Computed values

Q: What does r²SCAN+rVV10 give for one Ar atom in a-SiO2 (normal density, bond-switching model) (one amorphous cell, at its Si7O7 ring bottleneck, nearest atom 2.33 Å from the center in the gas-free matrix, minimum penetrant–matrix distance Ar–O 2.62 Å) (remark: the glass is a bond-switching model)?
A: The hop distance over the barrier is 4.4 Å, the largest net host-atom displacement for the hop across the barrier is 0.4 Å, the single-hop migration barrier from the shallower site (coarser settings) is 0.52 eV and the energy barrier for that single jump from its lower-energy side at coarser settings is 0.61 eV.

Task: estimate the r²SCAN+rVV10 result for one Xe atom in porous carbon-doped oxide (SiCOH) with a methyl-to-silicon ratio of 2:3 (Si27C18O45H54 supercell) (single-cell bottleneck, center-to-nearest-atom distance 2.54 Å in the pristine glass, closest approach 2.84 Å between Xe and H) (remark: the glass is a bond-switching model).
Answer: hop distance over the barrier 4.4 Å, largest net host-atom displacement for the hop across the barrier 1.0 Å, single-hop migration barrier from the shallower site (coarser settings) 0.14 eV and energy barrier for that single jump from its lower-energy side at coarser settings 0.22 eV

Q: What does r²SCAN+rVV10 give for one He atom in bridged organosilica glass (SiCOH) with 25% CH2 and 75% O bridges (simulated as Si32C16O48H32) (single-cell bottleneck, center-to-nearest-atom distance 1.88 Å in the pristine glass, closest approach 2.03 Å between He and H) (remark: the glass is a bond-switching model)?
A: The hop distance over the barrier is 4.6 Å, the largest net host-atom displacement for the hop across the barrier is 0.1 Å, the single-hop migration barrier from the shallower site (coarser settings) is 0.09 eV and the energy barrier for that single jump from its lower-energy side at coarser settings is 0.11 eV.

Q: What does r²SCAN+rVV10 give for one H2 molecule in fluorosilicate glass (SiOF) with 7 atomic percent fluorine (model composition Si36F8O68) (one amorphous cell, at its Si11O11 ring bottleneck, nearest atom 2.19 Å from the center in the gas-free matrix, minimum penetrant–matrix distance H–O 2.29 Å) (remark: the glass is a bond-switching model)?
A: The hop distance over the barrier is 8.3 Å, the largest net host-atom displacement for the hop across the barrier is 0.1 Å, the single-hop migration barrier from the shallower site (coarser settings) is 0.32 eV and the energy barrier for that single jump from its lower-energy side at coarser settings is 0.33 eV.

Q: What does r²SCAN+rVV10 give for one triplet O2 molecule in hydrogenated amorphous SiCN with 21 atomic percent hydrogen (simulated as Si46N32C26H28) (at the bottleneck window of one cell, a ring made up of 11 Si, 7 C and 4 N, centered 1.83 Å from the nearest atom of the guest-free glass, shortest contact r(O···H) = 1.95 Å) (remark: the glass is a bond-switching model; the search can miss sites where the gas takes an electron or reacts; for the intact gas, which may also react with the glass)?
A: The hop distance over the barrier is 5.5 Å, the largest net host-atom displacement for the hop across the barrier is 0.1 Å, the single-hop migration barrier from the shallower site (coarser settings) is 0.46 eV and the energy barrier for that single jump from its lower-energy side at coarser settings is 0.55 eV.

Q: What does r²SCAN+rVV10 give for one H2 molecule in amorphous MgSiO3 (at one cell's bottleneck, in a ring of 1 Mg, 4 Si and 5 O atoms, centred 1.74 Å from the nearest atom of the undisturbed glass, closest contact H to O 2.10 Å) (remark: a learned potential made the glass)?
A: The hop distance over the barrier is 5.7 Å, the largest net host-atom displacement for the hop across the barrier is 0.1 Å, the single-hop migration barrier from the shallower site (coarser settings) is 1.38 eV and the energy barrier for that single jump from its lower-energy side at coarser settings is 1.44 eV.

Task: estimate the r²SCAN+rVV10 result for one NO molecule in hydrogenated amorphous SiCN with 39 atomic percent hydrogen (simulated as Si36N22C28H54) (bottleneck of one supercell, Si13C10N3 ring, centered 1.89 Å from the nearest atom of the pristine host, shortest guest–host distance 2.14 Å for N···H) (remark: the glass is a bond-switching model; the search can miss sites where the gas takes an electron or reacts).
Answer: hop distance over the barrier 5.2 Å, largest net host-atom displacement for the hop across the barrier 0.1 Å, single-hop migration barrier from the shallower site (coarser settings) 0.49 eV and energy barrier for that single jump from its lower-energy side at coarser settings 0.56 eV

Q: What does r²SCAN+rVV10 give for one H2 molecule in amorphous SiO2 with one OH group to six Si (modelled as Si36O75H6) (at one cell's bottleneck, in a ring of 12 Si and 12 O atoms, centred 2.43 Å from the nearest atom of the undisturbed glass, closest contact H to O 2.40 Å) (remark: the glass is a bond-switching model)?
A: The hop distance over the barrier is 4.7 Å, the largest net host-atom displacement for the hop across the barrier is 0.1 Å, the single-hop migration barrier from the shallower site (coarser settings) is 0.10 eV and the energy barrier for that single jump from its lower-energy side at coarser settings is 0.18 eV.

Q: What does r²SCAN+rVV10 give for one Kr atom in amorphous SiBCN with 8% H (modelled as Si28B24N54C8H10) (at one cell's bottleneck, in a ring of 4 Si, 3 B and 7 N atoms, centred 1.6 Å from the nearest atom of the undisturbed glass, closest contact Kr to B 2.17 Å) (remark: the glass is a bond-switching model)?
A: The hop distance over the barrier is 6.4 Å, the largest net host-atom displacement for the hop across the barrier is 1.4 Å, the single-hop migration barrier from the shallower site (coarser settings) is 3.53 eV and the energy barrier for that single jump from its lower-energy side at coarser settings is 3.72 eV.

Q: What does r²SCAN+rVV10 give for one N2 molecule in Si4O5N2 (amorphous) (at one cell's bottleneck, in a ring of 6 Si, 3 N and 3 O atoms, centred 2.06 Å from the nearest atom of the undisturbed glass, closest contact N to N 2.38 Å) (remark: a learned potential made the glass)?
A: The hop distance over the barrier is 6.8 Å, the largest net host-atom displacement for the hop across the barrier is 0.2 Å, the single-hop migration barrier from the shallower site (coarser settings) is 2.14 eV and the energy barrier for that single jump from its lower-energy side at coarser settings is 2.76 eV.

Q: What does r²SCAN+rVV10 give for one Ne atom in amorphous ZrO2 (at one cell's bottleneck, in a ring of 4 Zr and 4 O atoms, centred 1.56 Å from the nearest atom of the undisturbed glass, closest contact Ne to O 2.07 Å) (remark: a learned potential made the glass)?
A: The hop distance over the barrier is 5.1 Å, the largest net host-atom displacement for the hop across the barrier is 0.3 Å, the single-hop migration barrier from the shallower site (coarser settings) is 1.37 eV and the energy barrier for that single jump from its lower-energy side at coarser settings is 2.28 eV.

Task: estimate the r²SCAN+rVV10 result for one He atom in Al2SiO5 (amorphous) (bottleneck geometry for a single cell: centre to nearest atom of the empty glass 1.84 Å, ring composition 3 Al, 3 Si and 6 O, shortest guest–glass separation He···O 2.15 Å) (remark: a learned potential made the glass).
Answer: hop distance over the barrier 6.0 Å, largest net host-atom displacement for the hop across the barrier 0.1 Å, single-hop migration barrier from the shallower site (coarser settings) 0.71 eV and energy barrier for that single jump from its lower-energy side at coarser settings 0.89 eV

Q: What does r²SCAN+rVV10 give for one Ar atom in AlN (amorphous) (one amorphous cell, at its Al5N5 ring bottleneck, nearest atom 1.68 Å from the center in the gas-free matrix, minimum penetrant–matrix distance Ar–N 2.36 Å) (remark: a learned potential made the glass; bonds of the glass change; a lower path may be missing)?
A: The hop distance over the barrier is 2.0 Å, the largest net host-atom displacement for the hop across the barrier is 1.2 Å, the single-hop migration barrier from the shallower site (coarser settings) is 1.10 eV and the energy barrier for that single jump from its lower-energy side at coarser settings is 1.18 eV.

Q: What does r²SCAN+rVV10 give for one H2O molecule in Si2N2O (amorphous) (bottleneck geometry for a single cell: centre to nearest atom of the empty glass 1.79 Å, ring composition 7 Si, 5 N and 2 O, shortest guest–glass separation H···O 1.42 Å) (remark: a learned potential made the glass; for the intact gas, which may also react with the glass)?
A: The hop distance over the barrier is 2.8 Å, the largest net host-atom displacement for the hop across the barrier is 1.0 Å, the single-hop migration barrier from the shallower site (coarser settings) is 0.10 eV and the energy barrier for that single jump from its lower-energy side at coarser settings is 1.44 eV.

Task: estimate the r²SCAN+rVV10 result for one N2 molecule in Si44N62H26 supercell representing amorphous SiN:H with 20 at% H (bottleneck aperture in one simulation box, ringed by 8 Si and 8 N atoms, centered 1.37 Å from the closest atom of the empty glass, 2.02 Å N-to-H closest contact) (remark: the glass is a bond-switching model; for the intact gas, which may also react with the glass).
Answer: hop distance over the barrier 4.7 Å, largest net host-atom displacement for the hop across the barrier 0.5 Å, single-hop migration barrier from the shallower site (coarser settings) 1.10 eV and energy barrier for that single jump from its lower-energy side at coarser settings 2.01 eV

Task: estimate the r²SCAN+rVV10 result for one H2O molecule in TiO2 (amorphous) (single-cell bottleneck, center-to-nearest-atom distance 2.04 Å in the pristine glass, closest approach 1.59 Å between H and O) (remark: a learned potential made the glass; for the intact gas, which may also react with the glass; the gas only turns or shifts at the saddle; a lower path may be missing).
Answer: hop distance over the barrier 0.3 Å, largest net host-atom displacement for the hop across the barrier 0.4 Å, single-hop migration barrier from the shallower site (coarser settings) 0.03 eV and energy barrier for that single jump from its lower-energy side at coarser settings 0.76 eV

Q: What does r²SCAN+rVV10 give for one NO molecule in H-free amorphous silicon oxycarbide with 9 at.% C (Si42C10O64 model) (single-cell bottleneck, ring: 7 Si + 7 O, centre to nearest atom of unperturbed glass: 2.29 Å, shortest contact: O–O 2.50 Å) (remark: the glass is a bond-switching model; the search can miss sites where the gas takes an electron or reacts; the barrier is only a lower bound for its path)?
A: The hop distance over the barrier is 2.9 Å, the largest net host-atom displacement for the hop across the barrier is 0.2 Å, the single-hop migration barrier from the shallower site (coarser settings) is 0.02 eV and the energy barrier for that single jump from its lower-energy side at coarser settings is 0.73 eV.

Task: estimate the r²SCAN+rVV10 result for one H2O molecule in glassy SiO_x at x = 1.5 (Si44O66 structural model) (one amorphous cell, at its Si7O6 ring bottleneck, nearest atom 1.92 Å from the center in the gas-free matrix, minimum penetrant–matrix distance H–O 1.60 Å) (remark: the glass is a bond-switching model).
Answer: hop distance over the barrier 2.4 Å, largest net host-atom displacement for the hop across the barrier 0.6 Å, single-hop migration barrier from the shallower site (coarser settings) 0.09 eV and energy barrier for that single jump from its lower-energy side at coarser settings 0.69 eV

Task: estimate the r²SCAN+rVV10 result for one N2 molecule in Si40O40N18C10H14 model of amorphous SiOCN with 11 at.% hydrogen (at one cell's bottleneck, in a ring of 8 Si, 1 C, 2 N and 5 O atoms, centred 2.14 Å from the nearest atom of the undisturbed glass, closest contact N to H 2.38 Å) (remark: the glass is a bond-switching model; for the intact gas, which may also react with the glass).
Answer: hop distance over the barrier 5.3 Å, largest net host-atom displacement for the hop across the barrier 0.0 Å, single-hop migration barrier from the shallower site (coarser settings) 0.52 eV and energy barrier for that single jump from its lower-energy side at coarser settings 0.53 eV

Q: What does r²SCAN+rVV10 give for one Cl2 molecule in BPSG with an atomic ratio B:P:Si = 3:2:14 (modeled as Si28B6P4O75) (at one cell's bottleneck, in a ring of 7 Si, 3 B, 1 P and 11 O atoms, centred 1.73 Å from the nearest atom of the undisturbed glass, closest contact Cl to B 2.62 Å) (remark: the glass is a bond-switching model; bonds of the glass change)?
A: The hop distance over the barrier is 1.8 Å, the largest net host-atom displacement for the hop across the barrier is 1.5 Å, the single-hop migration barrier from the shallower site (coarser settings) is 0.31 eV and the energy barrier for that single jump from its lower-energy side at coarser settings is 1.02 eV.

Q: What does r²SCAN+rVV10 give for one He atom in a-C:H with a hydrogen content of 36 at.% (simulation cell C96H54) (at the diffusion bottleneck of one model cell, within a ring of 21 carbon atoms, centred 1.48 Å from the nearest atom of the undistorted glass, with a closest contact of 1.77 Å between He and H) (remark: the glass is a bond-switching model)?
A: The hop distance over the barrier is 4.7 Å, the largest net host-atom displacement for the hop across the barrier is 0.1 Å, the single-hop migration barrier from the shallower site (coarser settings) is 0.42 eV and the energy barrier for that single jump from its lower-energy side at coarser settings is 0.53 eV.

Task: estimate the r²SCAN+rVV10 result for one NH3 molecule in phosphorus-doped oxide (PSG) with 1 P per 8 Si (Si32P4O74 cell) (within a ring of 11 Si, 1 P and 12 O at a single cell's bottleneck, centred 1.79 Å from the nearest atom of the undeformed glass, tightest contact 1.94 Å between N and Si) (remark: the glass is a bond-switching model).
Answer: hop distance over the barrier 3.5 Å, largest net host-atom displacement for the hop across the barrier 0.4 Å, single-hop migration barrier from the shallower site (coarser settings) 0.37 eV and energy barrier for that single jump from its lower-energy side at coarser settings 0.74 eV

Task: estimate the r²SCAN+rVV10 result for one Ar atom in hydrogenated amorphous silicon (a-Si:H) containing 10% hydrogen (H12Si108 supercell) (at the diffusion bottleneck of one model cell, within a ring of 16 silicon atoms, centred 1.36 Å from the nearest atom of the undistorted glass, with a closest contact of 2.23 Å between Ar and H) (remark: a learned potential made the glass).
Answer: hop distance over the barrier 5.7 Å, largest net host-atom displacement for the hop across the barrier 0.3 Å, single-hop migration barrier from the shallower site (coarser settings) 1.62 eV and energy barrier for that single jump from its lower-energy side at coarser settings 1.83 eV

Task: estimate the r²SCAN+rVV10 result for one Cl2 molecule in low-k organosilicate glass (SiCOH) with a 1:3 CH3:Si ratio (Si30C10O55H30 supercell) (one amorphous cell, at its Si9O9 ring bottleneck, nearest atom 2.11 Å from the center in the gas-free matrix, minimum penetrant–matrix distance Cl–O 2.58 Å) (remark: the glass is a bond-switching model; a lower path may be missing).
Answer: hop distance over the barrier 5.6 Å, largest net host-atom displacement for the hop across the barrier 1.3 Å, single-hop migration barrier from the shallower site (coarser settings) 0.42 eV and energy barrier for that single jump from its lower-energy side at coarser settings 1.31 eV

Q: What does r²SCAN+rVV10 give for one triplet O2 molecule in HfSiO4 (amorphous) (one cell's permeation bottleneck, inside a 2 Hf/6 Si/8 O ring, center 1.45 Å from the nearest original glass atom position, tightest contact 2.42 Å from O to O) (remark: a learned potential made the glass; bonds of the glass change; the search can miss sites where the gas takes an electron or reacts)?
A: The hop distance over the barrier is 4.9 Å, the largest net host-atom displacement for the hop across the barrier is 0.3 Å, the single-hop migration barrier from the shallower site (coarser settings) is 0.56 eV and the energy barrier for that single jump from its lower-energy side at coarser settings is 0.63 eV.

Task: estimate the r²SCAN+rVV10 result for one NH3 molecule in a-BN (sp²) (one amorphous cell, at its B9N9 ring bottleneck, nearest atom 2.48 Å from the center in the gas-free matrix, minimum penetrant–matrix distance H–N 1.96 Å) (remark: the glass is a bond-switching model; for the intact gas, which may also react with the glass; the barrier is only a lower bound for its path; one of the path's saddles is unconfirmed, so the barrier may be too low; a lower path may be missing).
Answer: hop distance over the barrier 4.8 Å, largest net host-atom displacement for the hop across the barrier 0.4 Å, single-hop migration barrier from the shallower site (coarser settings) 0.61 eV and energy barrier for that single jump from its lower-energy side at coarser settings 1.24 eV

Task: estimate the r²SCAN+rVV10 result for one Ne atom in Al2O3 (amorphous) (one amorphous cell, at its Al5O5 ring bottleneck, nearest atom 1.81 Å from the center in the gas-free matrix, minimum penetrant–matrix distance Ne–O 2.13 Å) (remark: a learned potential made the glass; bonds of the glass change).
Answer: hop distance over the barrier 5.3 Å, largest net host-atom displacement for the hop across the barrier 0.2 Å, single-hop migration barrier from the shallower site (coarser settings) 1.99 eV and energy barrier for that single jump from its lower-energy side at coarser settings 2.16 eV

Task: estimate the r²SCAN+rVV10 result for one Xe atom in amorphous SiC:H with a hydrogen content of 42 at.% (simulation cell Si40C44H60) (single-cell bottleneck, center-to-nearest-atom distance 1.59 Å in the pristine glass, closest approach 2.15 Å between Xe and H) (remark: the glass is a bond-switching model).
Answer: hop distance over the barrier 5.1 Å, largest net host-atom displacement for the hop across the barrier 1.0 Å, single-hop migration barrier from the shallower site (coarser settings) 0.90 eV and energy barrier for that single jump from its lower-energy side at coarser settings 1.74 eV